Simulation summary

| Formula | System | Functional | Remark | Result |
|---|---|---|---|---|
| amorphous oxide of In and Ga in the atomic ratio 3:1 | Ga atom (bonded to 4 O at 1.85 to 1.92 Å), pristine structure from quench run 7 | r2SCAN with semicore states | such values missed their lab check; a learned potential made the glass | ⁷¹Ga NMR quadrupolar coupling parameter C_Q 15.4 MHz |
| amorphous Al₂O₃ surface with OH at an areal density of 7.2 nm⁻² | Ta atom (bonded to 5 N, and to O of the surface) of intact adsorbed Ta(NMe2)5, θ = 0.45 nm⁻² | HSE06 ΔSCF on r2SCAN+rVV10 geometries | not checked against measurements; one small patch, and a learned potential made the glass; the surface is metastable, as it has a lower form; partly dissociated, with a bond stretched by over 18%; at best metastable, as a reacted form is lower; a bond of the surface opens; less sure for a transition metal in a compound | Ta 4f7/2 binding-energy shift from the gas-phase Ta(NMe2)5 reference (Ta bonded to 5 N) 0.09 eV |